Computed values

[HSE06 on r²SCAN geometries] amorphous InGaZnO4 of low density (5.24 g/cm³), O atom (bonded to 3 In and 1 Zn; 3.85 Å from the defect) at an O vacancy (charge 0; the missing O was bonded to 2 In, 1 Ga and 1 Zn; nearest metals Ga at 1.6 Å, Zn at 1.7 Å, In at 2.5 Å, In at 3.2 Å and Ga at 3.8 Å) (remark: such values missed their lab check; a learned potential made the glass): ¹⁷O NMR quadrupolar coupling parameter C_Q = 2.49 MHz
[HSE06 on r²SCAN geometries] amorphous oxide with a metal composition of In:Ga:Zn = 1:1:2, O atom (bonded to 2 Ga and 2 Zn; 3.91 Å from the defect) at an O vacancy holding one H (charge -1; as H on metal; the missing O was bonded to 2 Ga and 1 Zn; nearest metals In at 1.8 Å, Zn at 2.1 Å, Ga at 2.7 Å, In at 3.0 Å and Ga at 3.1 Å) (remark: such values missed their lab check; a learned potential made the glass; it may ionize in a larger cell; metals trap two of the electrons, and in HSE06 such forms are almost never as stable as charge +1): ¹⁷O NMR quadrupolar coupling parameter C_Q = -1.63 MHz
[HSE06 on r²SCAN geometries] amorphous oxide with a metal composition of In:Ga:Zn = 3:1:1, O atom (bonded to 2 In, 1 Ga and 1 Zn at 1.87 to 2.37 Å), undefected host, quenched structure no. 3 (remark: such values missed their lab check; a learned potential made the glass): ¹⁷O NMR quadrupolar coupling parameter C_Q = 4.14 MHz
[LAK on r²SCAN geometries] amorphous oxide with a metal composition of In:Ga:Zn = 10:1:1, O atom (bonded to 3 In and 1 Zn; 3.56 Å from the defect) (the higher in coupling of 2 such) at an O vacancy (charge +2; the missing O was bonded to 3 In; nearest metals In at 2.4 Å, In at 2.6 Å, In at 2.9 Å, In at 2.9 Å and Zn at 3.2 Å) (remark: such values missed their lab check; a learned potential made the glass): ¹⁷O NMR quadrupolar coupling parameter C_Q = 3.57 MHz